Compound	Symmetry	Method	Fröhlich-model mass m* of valence-band holes [mₑ]	Electron Fröhlich mass [mₑ]
CaSc2Se4	P2/m	r²SCAN	0.50	0.60
TiSn3O8	#71	r²SCAN	1.6	1.4
NbO(PO4)	#85	r²SCAN	2.3	2.6
chalcopyrite AgInS2	-	r²SCAN	0.61	0.13